Simulation summary

Task: estimate the DFT (r2SCAN) result for the (001) surface of HfPtGe (space group Pnma) (11.5 Å film).
Answer: surface energy per unit area 2.1 J m-2